r²SCAN gives SnSiO4 (P21) (+3.6% uniaxial strain along [100]) a first-shell Si bond distance (max.) of 1.634 Å and a ⟨ε⊥⟩ of -0.472 %. r²SCAN predicts that CoNi7Ge4Si4 (Pm, no. 6) (ε_biax = -1% in the (010) plane) has a first-shell Si bond distance (max.) of 2.735 Å and a strain component in the direction normal to (010) of 1.270 %.